## ZrTaAg [P4/nmm]
SCAN results
formation energy: -0.1 eV per atom

## ZnHgSe2 [Cm], uniaxially strained by -1% along [001]
DFT (r2SCAN) results
lattice constant a: 15.46 Å
lattice constant b: 4.178 Å
lattice constant c: 7.197 Å
density: 6.804 g/cm³
mean distance to the nearest neighbour: 2.509 Å
shortest distance from Se to its first shell of neighbours: 2.435 Å

## LiScTe2 [R-3m]
LDA (VWN) results
hole mass (harmonic mean over directions): 0.272 m_e

## TiTaNb2W4 [C2/m]
hybrid DFT (HSE06) results
calculated band gap: 0.0 eV

## aluminium monotelluride (AlTe) [R3m], at p = 4 GPa
PET-MAD-S 1.6+D3(BJ) (machine-learned potential) results
volume: 28 Å³ per atom

## SnHg2TeSSe [P21]
PET-MAD-S 1.6 (machine-learned potential) results
formation energy: -0.2 eV per atom

## Ta2WB6 [R-3m]
DFT (r2SCAN) results
remark: without LO-TO splitting
highest zone-center phonon frequency: 862 cm⁻¹

## Au2Cu3In [P-6m2]
hybrid DFT (HSE06) results
formation energy: 0.1 eV per atom

## CsNaZn2P2 [P4mm]
DFT (LDA) results
bulk modulus: 31 GPa

## Na4H2O2BrCl [Pm]
hybrid DFT (HSE06) results
remark: doubtful: it includes the strain energy of another functional's geometry
energy of mixing from Na2HOBr and Na2HOCl in the P21/m structure: 2.942 meV/atom

## Ta2NbMoP4 [Pmm2]
DFT (r2SCAN) results
resistivity at 300 K: 24 μΩ cm

## Cs2LiAlCl6 [P-3m1]
PET-OMat-S (machine-learned potential) results
shear modulus (Hill average): 5.56 GPa
Young's modulus (Hill average): 14.38 GPa
elastic constant C11: 22.48 GPa
elastic constant C12: 8.00 GPa
elastic constant C13: 1.97 GPa
elastic constant C33: 35.75 GPa

## Cu2ZnIn2Se3S2 [Cm]
SCAN+rVV10 results
remark: doubtful: it includes the strain energy of another functional's geometry
energy of mixing from Cu2ZnIn2S5 and Cu2ZnIn2Se5 in the Cm structure: 1.245 meV/atom

## BaSrCu2S2F2 [P4mm], shear strain of +1.2% between the [110] and [001] directions
PET-MAD-S 1.6 (machine-learned potential) results
energy relative to the unstrained cell: 0.256 meV/atom
shear stress: 0.428 GPa

## ZnAl6SiN8 [P-42m]
PET-MAD-S 1.6 (machine-learned potential) results
bulk modulus: 195 GPa

## LiYRhAs [F-43m]
vdW-DF results
volume: 18 Å³ per atom

## Ti2ZnGa5 [Cmmm]
DFT-PBEsol results
formation energy: -0.4 eV per atom

## Lu3AuO6 [P-1]
HSE12 results
lowest optical phonon at the zone centre (negative if imaginary): 92.42 cm⁻¹

## 1T-vanadium(IV) telluride, under biaxial strain of -1.5% in the (0001) plane
DFT (LDA) results
density of states within about 0.2 eV of the Fermi level: 0.859 states/eV per atom
mean Fermi velocity: 2.719 10⁵ m/s
spin polarisation near the Fermi level: -0.88 %
largest spin moment on one atom: 0.478 μB

## ZnHgC4N4Se3S [P1]
DFT-PBEsol results
lowest optical phonon at the zone centre (negative if imaginary): 36.56 cm⁻¹

## Pd5Ag4 [I4/mmm]
hybrid DFT (HSE06) results
formation energy: -0.1 eV per atom

## CsPdBr3 [C2/m], under biaxial strain of +3% in the (100) plane
DFT (r2SCAN) results
lowest optical phonon at the zone centre (negative if imaginary): 19.62 cm⁻¹
mean electronic relative permittivity: 3.405
long-wavelength refractive index (mean over directions): 1.845

## Ga5Al2As4Sb3 [R3m]
hybrid DFT (HSE06) results
volume: 26 Å³ per atom

## PtGe2 [Fm-3m]
MACE-MPA-0 (machine-learned potential) results
lowest optical phonon at the zone centre (negative if imaginary): 142.8 cm⁻¹